Calculated properties

1. CsRbCa2Sb2 (P4mm): PBEsol lowest optical phonon at the zone centre (negative if imaginary) 45.53 cm⁻¹, mean electronic relative permittivity 6.319, long-wavelength refractive index (mean over directions) 2.514